DFT results

| compound | symmetry | system | functional | result |
|---|---|---|---|---|
| ordered Na0.5Li0.5O | P-6m2 | - | DFT (LDA) | volume 10.4 Å³ per atom |
| ordered Si0.5Sn0.5 | Pmma | +2.4% biaxial strain in the (001) plane | DFT-HSE06 | calculated band gap 0.22 eV |